First-principles data

Task: estimate the optB88-vdW//rev-vdW-DF2 result for the reaction Ir(hfac)(CO)2* → Ir(CO)2* + hfac* on Ir(111) precovered with 4.3 C2H5 per nm² (1.61 nm² cell, hfac: hexafluoroacetylacetonate) (remark: the same calculation in rev-vdW-DF2 missed its lab check on clean surfaces' barriers; the barrier may be too high, as the path starts above the reactants' lowest state).
Answer: forward activation barrier from the adsorbed reactant 2.10 eV